Task: estimate the TASK result for the Ba-Cu-Ga compound BaCuGa3 [I4mm] (biaxially strained by +2.4% in the (001) plane).
Answer: mean density of states in a window of roughly ±0.2 eV centred on EF 0.378 states/eV per atom

Task: estimate the vdW-DF result for Sb3Se4 [R-3m] (-3.6% uniaxial deformation along [11-20]).
Answer: mean density of states in a window of roughly ±0.2 eV centred on EF 0.332 states/eV per atom and uniaxial tensile stress (negative in compression) 0.061 GPa

Task: estimate the r2SCAN+D3(BJ) result for tantalum(IV) telluride [Fmm2].
Answer: mean density of states in a window of roughly ±0.2 eV centred on EF 0.869 states/eV per atom and average Fermi velocity 2.728 10⁵ m/s

Task: estimate the DFT-HSE06 result for Ag5Si3 [C2/m].
Answer: mean density of states in a window of roughly ±0.2 eV centred on EF 0.265 states/eV per atom

Q: What does SCAN+rVV10 give for HfTi3CrC5 (hafnium titanium chromium carbide) [R3m]?
A: The mean density of states in a window of roughly ±0.2 eV centred on EF is 0.287 states/eV per atom.

Task: estimate the DFT (LDA) result for the Mn-Fe-Co-Pd compound MnFeCoPd [I-4m2] (remark: not the ground state).
Answer: mean density of states in a window of roughly ±0.2 eV centred on EF 1.477 states/eV per atom, average Fermi velocity 2.377 10⁵ m/s, spin polarisation of the electronic states near the Fermi level 36.97 % and largest on-site spin moment 2.196 μ_B

Q: What does HISS give for CrB-type manganese monoboride (biaxially strained by +3% in the (001) plane)?
A: The mean density of states in a window of roughly ±0.2 eV centred on EF is 0.232 states/eV per atom, the spin polarisation of the electronic states near the Fermi level is -20.41 % and the largest on-site spin moment is 3.041 μ_B.

Q: What does vdW-DF3-opt2 give for the Sr-Mg compound SrMg5 [P6/mmm]?
A: The mean density of states in a window of roughly ±0.2 eV centred on EF is 0.569 states/eV per atom.